First-principles data

An O atom (bonded to 1 In and 2 Ga at 1.85 to 2.08 Å) in amorphous InGaZnO₄ quenched at 270 K/ps (no defects, quench #8) was studied in DFT-r2SCAN (remark: such values missed their lab check; a learned potential made the glass), where its quadrupole coupling C_Q of ¹⁷O equals 5.51 MHz and its field-gradient asymmetry η equals 0.23. Within HSE06 on r²SCAN geometries, an O atom (bonded to 3 Ga; 3.21 Å from the defect) at interstitial H (charge -1; as a hydroxyl; nearest metals Ga at 2.4 Å, Ga at 2.5 Å, Ga at 2.5 Å, Ga at 2.6 Å and Ga at 2.9 Å) in non-crystalline Ga₂O₃ (remark: such values missed their lab check; a learned potential made the glass; metals trap two of the electrons, and in HSE06 such forms are almost never as stable as charge +1) is found to have a quadrupole coupling C_Q of ¹⁷O of 5.28 MHz. An O atom (neighbours Ga at 1.92 Å (which has 4 O), Ga at 1.99 Å (4 O), In at 2.10 Å (5 O), Zn at 2.32 Å (4 O); 3.8 Å from the defect) at an O vacancy (charge +2; the missing O was bonded to 2 Ga and 1 Zn; nearest metals Zn at 1.9 Å, Ga at 2.2 Å, Zn at 2.5 Å, Zn at 2.6 Å and Ga at 2.9 Å) in amorphous In-Ga-Zn oxide (In:Ga:Zn = 1:1:2) was studied in LAK on r²SCAN geometries (remark: such values missed their lab check; a learned potential made the glass; includes a lasting rearrangement of the glass), where its quadrupole coupling C_Q of ¹⁷O equals 2.72 MHz and its field-gradient asymmetry η equals 0.34. Within DFT-r2SCAN, an O atom (bonded to 1 In, 1 Ga and 2 Zn; 2.57 Å from the defect) at an O vacancy (charge 0; the missing O was bonded to 1 In, 2 Ga and 1 Zn; nearest metals Ga at 1.6 Å, Ga at 1.7 Å, Zn at 1.8 Å, In at 2.8 Å and Ga at 3.2 Å) in amorphous InGaZnO_x (In/Ga/Zn molar ratio 1/3/6) (remark: such values missed their lab check; a learned potential made the glass) is found to have a quadrupole coupling C_Q of ¹⁷O of -2.76 MHz and a field-gradient asymmetry η of 0.63. An O atom (bonded to 1 In and 3 Ga; 2.55 Å from the defect) at interstitial H (charge -1; as a hydroxyl; nearest metals Ga at 2.3 Å, Ga at 2.4 Å, In at 2.6 Å, Ga at 2.8 Å and Ga at 3.0 Å) in amorphous In-Ga oxide (In:Ga = 1:5) was studied in LAK on r²SCAN geometries (remark: such values missed their lab check; a learned potential made the glass; metals trap two of the electrons, and in HSE06 such forms are almost never as stable as charge +1), where its quadrupole coupling C_Q of ¹⁷O equals -2.56 MHz. An O atom (bonded to 1 Ga and 3 Zn at 1.85 to 2.08 Å) in amorphous GaZnO_x (Ga/Zn = 5/1) (no defects, quench #1) was studied in r²SCAN with semicore states (remark: such values missed their lab check; a learned potential made the glass), where its quadrupole coupling C_Q of ¹⁷O equals 2.81 MHz. An O atom (bonded to 4 In at 2.10 to 2.19 Å) in amorphous InGaZnO_x (In/Ga/Zn molar ratio 10/1/1) (no defects, quench #3) was studied in LAK on r²SCAN geometries (remark: such values missed their lab check; a learned potential made the glass), where its quadrupole coupling C_Q of ¹⁷O equals -1.80 MHz. An O atom (bonded to 3 Ga at 1.86 to 1.95 Å) in amorphous InGaO_x (In/Ga = 2/1) (no defects, quench #1) was studied in DFT-r2SCAN (remark: such values missed their lab check; a learned potential made the glass), where its quadrupole coupling C_Q of ¹⁷O equals 5.32 MHz and its field-gradient asymmetry η equals 0.88. An O atom (bonded to 3 In at 2.00 to 2.19 Å) in amorphous In-Ga-Zn oxide (In:Ga:Zn = 4:1:1) (defect-free, quenched sample 3) was studied in LAK on r²SCAN geometries (remark: such values missed their lab check; a learned potential made the glass), where its quadrupole coupling C_Q of ¹⁷O equals 4.37 MHz. An O atom (bonded to 1 In, 1 Ga and 1 Zn; 3.93 Å from the defect) at an O vacancy (charge +2; the missing O was bonded to 4 In; nearest metals In at 1.7 Å, In at 2.1 Å, In at 2.3 Å, In at 2.5 Å and Zn at 3.2 Å) in amorphous InGaZnO_x (In/Ga/Zn molar ratio 5/1/6) was studied in HSE06 on r²SCAN geometries (remark: such values missed their lab check; a learned potential made the glass; includes a lasting rearrangement of the glass), where its quadrupole coupling C_Q of ¹⁷O equals 4.41 MHz. Within DFT-r2SCAN, an O atom (bonded to 1 Ga and 3 Zn; 2.75 Å from the defect) at interstitial H (charge -1; as H on metal; nearest metals Zn at 1.6 Å, Zn at 2.7 Å, Zn at 2.8 Å, Zn at 3.0 Å and Zn at 3.2 Å) in amorphous GaZnO_x (Ga/Zn = 1/5) (remark: such values missed their lab check; a learned potential made the glass; usually not the lowest form at this charge; includes a lasting rearrangement of the glass) is found to have a quadrupole coupling C_Q of ¹⁷O of 2.30 MHz and a field-gradient asymmetry η of 0.26. An O atom (bonded to 2 Ga and 1 Zn at 1.86 to 2.00 Å) in amorphous GaZnO_x (Ga/Zn = 2/1) (no defects, quench #1) was studied in r²SCAN with semicore states (remark: such values missed their lab check; a learned potential made the glass), where its quadrupole coupling C_Q of ¹⁷O equals 3.22 MHz. An O atom (bonded to 2 Ga and 1 Zn; 2.58 Å from the defect) at interstitial H (charge -1; as a hydroxyl; nearest metals Zn at 2.5 Å, Ga at 2.5 Å, In at 2.7 Å, Ga at 2.8 Å and Ga at 2.8 Å) in amorphous InGaZnO_x (In/Ga/Zn molar ratio 2/2/1) was studied in HSE06 on r²SCAN geometries (remark: such values missed their lab check; a learned potential made the glass; metals trap two of the electrons, and in HSE06 such forms are almost never as stable as charge +1), where its quadrupole coupling C_Q of ¹⁷O equals 5.63 MHz. Within DFT-r2SCAN, an O atom (bonded to 2 In and 1 Ga at 1.84 to 2.13 Å) in amorphous InGaZnO_x (In/Ga/Zn molar ratio 2/1/1) (no defects, quench #5) (remark: such values missed their lab check; a learned potential made the glass) is found to have a quadrupole coupling C_Q of ¹⁷O of 4.43 MHz and a field-gradient asymmetry η of 0.25. An O atom (bonded to 2 In, 1 Ga and 1 Zn; 3.27 Å from the defect) at interstitial H (charge +1; as a hydroxyl; nearest metals Zn at 2.3 Å, Zn at 2.6 Å, Zn at 2.7 Å, In at 2.8 Å and In at 2.8 Å) in amorphous InGaZnO_x (In/Ga/Zn molar ratio 4/2/3) was studied in DFT-r2SCAN (remark: such values missed their lab check; a learned potential made the glass), where its quadrupole coupling C_Q of ¹⁷O equals 2.71 MHz and its field-gradient asymmetry η equals 0.80. Within DFT-r2SCAN, an O atom (neighbours Ga at 1.86 Å (which has 4 O), Ga at 1.88 Å (4 O), Zn at 1.99 Å (3 O); 2.93 Å from the defect) at an O vacancy holding one H (charge +1; as H on metal; the missing O was bonded to 1 In and 2 Ga; nearest metals Zn at 2.0 Å, In at 2.3 Å, Ga at 2.7 Å, Ga at 3.1 Å and Ga at 3.4 Å) in amorphous InGaZnO_x (In/Ga/Zn molar ratio 1/4/1) (remark: such values missed their lab check; a learned potential made the glass; includes a lasting rearrangement of the glass) is found to have a quadrupole coupling C_Q of ¹⁷O of 4.52 MHz and a field-gradient asymmetry η of 0.31. An O atom (bonded to 1 In, 1 Ga and 2 Zn; 2.90 Å from the defect) (the lower in coupling of 2 such) at an O vacancy (charge 0; the missing O was bonded to 1 In, 1 Ga and 1 Zn; nearest metals Ga at 1.5 Å, Zn at 1.6 Å, In at 2.2 Å, Zn at 3.3 Å and Zn at 3.4 Å) in amorphous InGaZnO_x (In/Ga/Zn molar ratio 2/1/2) was studied in LAK on r²SCAN geometries (remark: such values missed their lab check; a learned potential made the glass), where its quadrupole coupling C_Q of ¹⁷O equals 1.92 MHz. Within LAK on r²SCAN geometries, an O atom (bonded to 2 Ga and 1 Zn; 3.38 Å from the defect) at interstitial H (charge +1; as a hydroxyl; nearest metals Ga at 2.5 Å, Zn at 2.6 Å, Zn at 2.6 Å, Zn at 2.7 Å and Zn at 2.7 Å) in amorphous InGaZnO_x (In/Ga/Zn molar ratio 1/3/2) (remark: such values missed their lab check; a learned potential made the glass) is found to have a quadrupole coupling C_Q of ¹⁷O of 5.01 MHz. An O atom (bonded to 4 In at 2.09 to 2.40 Å) in amorphous InGaZnO_x (In/Ga/Zn molar ratio 3/1/1) (no defects, quench #4) was studied in HSE06 on r²SCAN geometries (remark: such values missed their lab check; a learned potential made the glass), where its quadrupole coupling C_Q of ¹⁷O equals 2.67 MHz. An O atom (bonded to 1 In, 1 Ga and 1 Zn; 3.24 Å from the defect) at an O vacancy holding two H (charge +2; as one H on metal and a hydroxyl; the missing O was bonded to 2 Ga and 1 Zn; nearest metals Ga at 1.8 Å, Zn at 1.9 Å, Ga at 2.0 Å, Ga at 3.2 Å and Ga at 3.4 Å) in amorphous InGaZnO_x (In/Ga/Zn molar ratio 1/1/4) was studied in DFT-r2SCAN (remark: such values missed their lab check; a learned potential made the glass), where its quadrupole coupling C_Q of ¹⁷O equals 5.38 MHz and its field-gradient asymmetry η equals 0.15. Within HSE06 on r²SCAN geometries, an O atom (bonded to 3 In and 1 Zn at 1.98 to 2.39 Å) in amorphous InGaZnO_x (In/Ga/Zn molar ratio 5/1/3) (no defects, quench #2) (remark: such values missed their lab check; a learned potential made the glass) is found to have a quadrupole coupling C_Q of ¹⁷O of 3.13 MHz. An O atom (bonded to 2 In and 2 Ga; 3.09 Å from the defect) at an O vacancy holding one H (charge -1; as H on metal; the missing O was bonded to 2 In and 1 Ga; nearest metals Ga at 1.5 Å, In at 2.0 Å, In at 2.4 Å, Ga at 3.0 Å and Ga at 3.4 Å) in amorphous InGaO_x (In/Ga = 1/2) was studied in DFT-r2SCAN (remark: such values missed their lab check; a learned potential made the glass; metals trap two of the electrons, and in HSE06 such forms are almost never as stable as charge +1), where its quadrupole coupling C_Q of ¹⁷O equals -2.21 MHz and its field-gradient asymmetry η equals 0.57. Within HSE06 on r²SCAN geometries, an O atom (bonded to 2 In, 1 Ga and 1 Zn; 2.52 Å from the defect) at an O vacancy holding two H (charge +2; as one H on metal and a hydroxyl; the missing O was bonded to 2 In, 1 Ga and 1 Zn; nearest metals In at 2.0 Å, In at 2.2 Å, Ga at 2.2 Å, Zn at 2.9 Å and Ga at 3.4 Å) in amorphous InGaZnO_x (In/Ga/Zn molar ratio 3/1/2) (remark: such values missed their lab check; a learned potential made the glass) is found to have a quadrupole coupling C_Q of ¹⁷O of -2.14 MHz. An O atom (bonded to 2 In and 2 Zn; 3.80 Å from the defect) at an O vacancy holding one H (charge +1; as H on metal; the missing O was bonded to 3 In and 1 Zn; nearest metals In at 2.0 Å, Zn at 2.5 Å, In at 2.6 Å, In at 2.8 Å and In at 3.0 Å) in amorphous InZnO_x (In/Zn = 5/1) was studied in LAK on r²SCAN geometries (remark: such values missed their lab check; a learned potential made the glass), where its quadrupole coupling C_Q of ¹⁷O equals -2.88 MHz.